First-principles data

## Ti4IrAg (space group P4/mmm, #123)
r2SCAN-L results
volume: 16.4 Å³ per atom